Compound & Symmetry & Theory & Result \\
\hline
CoZr6Br15 & Im-3m, cubic & r²SCAN+rVV10 & nearest neighbours (Co–Zr) 2.48 Å; nearest neighbours (Zr–Br) 2.68 Å \\
BaAg4Al & P-6m2 & r2SCAN & nearest neighbours (Ag–Al) 2.76 Å; nearest neighbours (Ag–Ag) 2.80 Å; nearest neighbours (Ba–Ag) 3.45 Å \\
Hf2Zr & I4/mmm, tetragonal & r2SCAN & nearest neighbours (Hf–Hf) 3.13 Å; nearest neighbours (Zr–Zr) 3.17 Å \\
MgCoGa5 & P4/mmm, tetragonal & r2SCAN & nearest neighbours (Co–Ga) 2.44 Å; nearest neighbours (Ga–Ga) 2.59 Å; nearest neighbours (Mg–Ga) 2.87 Å \\
LiCmPo2 & R-3m, rhombohedral & r²SCAN+rVV10 & nearest neighbours (Li–Po) 3.11 Å; nearest neighbours (Cm–Po) 3.21 Å \\
CuSbTe3 & P21/m, monoclinic & r²SCAN+rVV10 & nearest neighbours (Cu–Te) 2.59 Å; nearest neighbours (Sb–Te) 2.92 Å \\
Rb2SrCeS4 & P2/m, monoclinic & r²SCAN+rVV10 & nearest neighbours (Ce–S) 2.70 Å; nearest neighbours (Sr–S) 2.96 Å; nearest neighbours (Rb–S) 3.26 Å \\
Hf3Ni12Zn & P4/mmm & r2SCAN & nearest neighbours (Ni–Ni) 2.48 Å; nearest neighbours (Ni–Zn) 2.48 Å; nearest neighbours (Hf–Ni) 2.59 Å \\